Computed values

| Compound | Space group | System | Method | Remark | Result |
|---|---|---|---|---|---|
| Al3Nb | I4/mmm, #139 | W_Al center, the 2b Al site, D022 structure | r2SCAN | not checked against measurements; it's magnetic in only some functionals | E_f − E_f,min for W sites, Al-rich limit bounded by zero native defect formation energy 4.36 eV; E_f − E_f,min for W sites, Nb-rich limit bounded by zero native defect formation energy 0.00 eV; relative formation energy of W (most stable site = 0) at chemical potentials midway between the two limits 2.17 eV |
| NbSi2 | P6222 | W on Si's site | RPBE | not checked against measurements | E_f − E_f,min for W sites, Nb-rich limit bounded by zero native defect formation energy 0.00 eV; E_f − E_f,min for W sites, Si-rich limit bounded by zero native defect formation energy 6.06 eV; relative formation energy of W (most stable site = 0) at chemical potentials midway between the two limits 2.91 eV |
| Al3Ni2 | P-3m1, #164 | W_Al center, the 1a Al site | PBEsol | not checked against measurements | E_f − E_f,min for W sites, Ni-rich limit bounded by zero native defect formation energy 1.17 eV; E_f − E_f,min for W sites, Al-rich limit bounded by zero native defect formation energy 1.78 eV; relative formation energy of W (most stable site = 0) at chemical potentials midway between the two limits 1.47 eV |